Simulation summary

r²SCAN+rVV10 run on Hf3ZnO in Cmcm finished: magnetic moment = 0.00 μ_B/atom
r²SCANh run on V3MoO6 in R3 finished: magnetic moment = 0.00 μ_B/atom
r2SCAN run on MgNiGe2O6 in C2/c (remark: the magnetic order is undecided) finished: magnetic moment = 0.20 μ_B/atom
r2SCAN run on Ag5In2Cl12 in C2/m finished: magnetic moment = 0.00 μ_B/atom
HSE06+D3 run on NbI2Cl2 in Immm finished: magnetic moment = 0.00 μ_B/atom
HSE06 run on Sn3O4 in P21/c finished: magnetic moment = 0.00 μ_B/atom
r²SCAN+rVV10 run on CaAl2Ge2O8 in P-1 finished: magnetic moment = 0.00 μ_B/atom
r2SCAN run on Sc3Al in P6_3/mmc finished: magnetic moment = 0.41 μ_B/atom